DFT results

| compound | symmetry | system | functional | result |
|---|---|---|---|---|
| Ti3BC | R-3m, no. 166 | - | r²SCAN | computed VBM–CBM gap 0.00 eV |
| lambda-manganese dioxide | - | element: Li | r2SCAN+U | average binding energy E_b of Li in the voids of the host lattice 3.89 eV/atom; average Li intercalation voltage 3.89 V; volume expansion upon Li insertion 7.3 %; number of Li atoms inserted per formula unit 0.5; ΔE vs. competing phases (Li-filled host) -16 meV/atom |